First-principles data

r2SCAN+rVV10 predicts that CsHgTlCl6 (P312) (remark: doubtful: it includes the strain energy of another functional's geometry) has a heat of formation of -1.20 eV/atom. r2SCAN-L predicts that TaV5W6 (No. 71) (remark: doubtful: it includes the strain energy of another functional's geometry) has a heat of formation of -0.05 eV/atom. BEEF-vdW predicts that Mo6MnFeAl4C4 (No. 8) (remark: doubtful: it includes the strain energy of another functional's geometry) has a heat of formation of -0.17 eV/atom. r²SCAN predicts that La4InGa2 (No. 166) has a heat of formation of -0.50 eV/atom. GGA-PBEsol gives HfTiCu3 (P4/nmm) a heat of formation of -0.14 eV/atom. DFT-LDA predicts that KIrSe2 (No. 166) (remark: doubtful: it includes the strain energy of another functional's geometry) has a heat of formation of -0.66 eV/atom. r²SCAN gives Ta2WSn (No. 40) a heat of formation of 0.00 eV/atom. GGA-PBEsol predicts that In2SnS (No. 122) has a heat of formation of -0.19 eV/atom. GGA-PBEsol predicts that Y3RhAlIn2Ge2 (No. 40) has a heat of formation of -0.83 eV/atom. GGA-PBEsol gives In8N4P2SbAs (P1) a heat of formation of 0.15 eV/atom. r²SCAN predicts that Zr3PtPd2Zn3 (No. 189) has a heat of formation of -0.68 eV/atom. PET-OMAD-S (machine-learned potential) predicts that ordered Ba2InTe0.5Se3.5 (No. 1) has a heat of formation of -1.32 eV/atom. HSE predicts that BaSr2Ca4 (No. 156) (remark: doubtful: it includes the strain energy of another functional's geometry) has a heat of formation of 0.04 eV/atom. optB88-vdW gives h-W2N3 (remark: doubtful: it includes the strain energy of another functional's geometry) a heat of formation of -0.26 eV/atom. rVV10 gives a two-dimensional crystal of Cd2SnBr6 (No. 12) (1L nanosheet) a heat of formation of -1.02 eV/atom. MS-PBEl gives Rb2Li2SiO4 (No. 2) (remark: doubtful: it includes the strain energy of another functional's geometry) a heat of formation of -2.17 eV/atom. GGA-PBEsol predicts that ScRhGe (No. 189) has a heat of formation of -1.04 eV/atom. GGA-PBEsol predicts that Mg2PdSn2 (I41/amd) has a heat of formation of -0.42 eV/atom. BEEF-vdW predicts that Cu11Al (No. 189) (remark: doubtful: it includes the strain energy of another functional's geometry) has a heat of formation of -0.03 eV/atom. rev-vdW-DF2 gives VSeSH (No. 6) a heat of formation of -0.65 eV/atom. r²SCAN predicts that Sr3La4O9 (No. 146) has a heat of formation of -3.37 eV/atom. GGA-PBEsol gives Fe2NiPt4In (No. 69) a heat of formation of -0.24 eV/atom. r²SCAN gives TlSe-type TlS a heat of formation of -0.33 eV/atom. Experiment gives it a formation enthalpy of -52.72 kJ/mol (298 K). rev-vdW-DF2 gives Sn2PtSe6 (No. 148) a heat of formation of -0.40 eV/atom. rMS-RPBEl gives Al2SSe2 (No. 44) (remark: doubtful: it includes the strain energy of another functional's geometry) a heat of formation of -0.89 eV/atom. rev-vdW-DF2 predicts that Hf2TiS3Se3 (No. 146) has a heat of formation of -1.45 eV/atom. DFT-LDA gives ordered PbSnSe0.5Te1.5 (No. 166) (remark: doubtful: it includes the strain energy of another functional's geometry) a heat of formation of -0.33 eV/atom. GGA-PBEsol predicts that YZnGa3 (No. 107) has a heat of formation of -0.44 eV/atom. SG4 predicts that VW2GeSi5 (No. 42) (remark: doubtful: it includes the strain energy of another functional's geometry) has a heat of formation of -0.50 eV/atom. r2SCAN+rVV10 predicts that Ba2IrO4 (No. 139) (remark: doubtful: it includes the strain energy of another functional's geometry) has a heat of formation of -2.22 eV/atom. GGA-PBEsol gives La3YRu4Pb4Si4 (No. 8) a heat of formation of -0.67 eV/atom. rev-vdW-DF2 gives Ru3Ir2Co5 (No. 156) (remark: doubtful: it includes the strain energy of another functional's geometry) a heat of formation of 0.09 eV/atom.